{"compound": "ZrSiO", "space_group": "Cmcm", "system": "(021) surface", "method": "r2SCAN", "WF [eV]": 4.32}
{"compound": "LuYAl2O6", "space_group": "Pmn2_1, orthorhombic", "system": "Cu in an interstitial position", "method": "the study of a defect (r²SCAN, against HSE06's band edges)", "formation energy of the defect with the Fermi level at mid-gap, under growth conditions that favour it [eV]": 6.34, "formation energy of interstitial Cu at mid-gap, referenced to elemental Cu [eV]": 6.34}
{"compound": "NiPt3", "space_group": "R-3m", "method": "r2SCAN", "remark": "the magnetic order is undecided", "net magnetic moment μ [μB per atom]": 0.43}
{"compound": "LiBeVO4", "space_group": "I-4, tetragonal", "method": "r²SCANh", "net magnetic moment μ [μB per atom]": 0.00}